Computed values

[r2SCAN] FeIr₆Mo in P4/mmm, No. 123: Mo 4d partial density of states at the Fermi level per eV per Mo atom = 0.48, Fe 3d partial density of states at the Fermi level per eV per Fe atom = 0.42, Ir 5d partial density of states at the Fermi level per eV per Ir atom = 0.55
[r²SCAN shifted to the HSE06 gap] N₄Sr₃W in C2/c, No. 15: n_c(589 nm) = 2.29, index of refraction for 589 nm light polarized perpendicular to the bc-plane = 2.29, index of refraction for b-polarized light (589 nm) = 2.32